{"compound": "SrCoRhSi2", "space_group": "I-4m2", "method": "DFT (r2SCAN)", "shear modulus [GPa]": 67.6, "Young's modulus [GPa]": 160, "Poisson ratio": 0.18, "density [g/cm³]": 5.87, "hydrostatic bulk modulus [GPa]": 70.8, "universal anisotropy index": 1.6}
{"compound": "BaSr2RuO6", "space_group": "P2_1/c", "method": "DFT (r2SCAN)", "shear modulus [GPa]": 35.2, "Young's modulus [GPa]": 94.2, "Poisson ratio": 0.34, "density [g/cm³]": 5.47, "hydrostatic bulk modulus [GPa]": 95.0, "universal anisotropy index": 0.62}
{"compound": "Co2Ni2Rh", "space_group": "C2/m", "method": "DFT (r2SCAN)", "shear modulus [GPa]": 95.7, "Young's modulus [GPa]": 252, "Poisson ratio": 0.31, "density [g/cm³]": 9.84, "hydrostatic bulk modulus [GPa]": 226, "universal anisotropy index": 1.3}
{"compound": "NbZnGa", "space_group": "Amm2", "method": "DFT (r2SCAN)", "shear modulus [GPa]": 101, "Young's modulus [GPa]": 249, "Poisson ratio": 0.24, "density [g/cm³]": 8.41, "hydrostatic bulk modulus [GPa]": 159, "universal anisotropy index": 0.06}
{"compound": "BaMg2Ga4", "space_group": "Immm", "method": "DFT (r2SCAN)", "shear modulus [GPa]": 17.9, "Young's modulus [GPa]": 47.4, "Poisson ratio": 0.33, "density [g/cm³]": 4.61, "hydrostatic bulk modulus [GPa]": 45.5, "universal anisotropy index": 5.1}
{"compound": "TiCoSi", "space_group": "Pnma", "method": "DFT (r2SCAN)", "shear modulus [GPa]": 106, "Young's modulus [GPa]": 267, "Poisson ratio": 0.26, "density [g/cm³]": 5.80, "hydrostatic bulk modulus [GPa]": 185, "universal anisotropy index": 0.28}
{"compound": "WPt2Au", "space_group": "P4/mmm", "method": "DFT (r2SCAN)", "shear modulus [GPa]": 76.0, "Young's modulus [GPa]": 206, "Poisson ratio": 0.35, "density [g/cm³]": 20.1, "hydrostatic bulk modulus [GPa]": 232, "universal anisotropy index": 0.35}
{"compound": "Y3AsTe2", "space_group": "Immm", "method": "r2SCAN+rVV10", "shear modulus [GPa]": 40.1, "Young's modulus [GPa]": 101, "Poisson ratio": 0.26, "density [g/cm³]": 6.01, "hydrostatic bulk modulus [GPa]": 70.6, "universal anisotropy index": 1.4}
{"compound": "La3SbSe2", "space_group": "P-3m1", "method": "r2SCAN+rVV10", "shear modulus [GPa]": 36.3, "Young's modulus [GPa]": 92.5, "Poisson ratio": 0.27, "density [g/cm³]": 6.37, "hydrostatic bulk modulus [GPa]": 68.5, "universal anisotropy index": 2.2}
{"compound": "CaCu2", "space_group": "P6/mmm", "method": "DFT (r2SCAN)", "shear modulus [GPa]": 25.5, "Young's modulus [GPa]": 66.9, "Poisson ratio": 0.31, "density [g/cm³]": 4.79, "hydrostatic bulk modulus [GPa]": 55.1, "universal anisotropy index": 0.41}
{"compound": "GdNiIn", "space_group": "P-62m", "method": "DFT (r2SCAN)", "shear modulus [GPa]": 37.6, "Young's modulus [GPa]": 99.0, "Poisson ratio": 0.32, "density [g/cm³]": 8.98, "hydrostatic bulk modulus [GPa]": 89.8, "universal anisotropy index": 1.1}
{"compound": "L10 MnPd", "space_group": "P4/mmm", "method": "DFT (r2SCAN)", "shear modulus [GPa]": 73.5, "Young's modulus [GPa]": 188, "Poisson ratio": 0.28, "density [g/cm³]": 9.12, "hydrostatic bulk modulus [GPa]": 142, "universal anisotropy index": 0.77}